{"formula": "low-density a-InGaZnO4 (ρ = 5.24 g/cm³)", "case": "O atom (bonded to 1 In, 1 Ga and 1 Zn at 1.85 to 2.21 Å), defect-free, quenched sample 6", "xc": "LAK on r2SCAN geometries", "remark": "such values missed their lab check; a learned potential made the glass", "¹⁷O quadrupole coupling C_Q (eQV_zz/h) [MHz]": 4.48}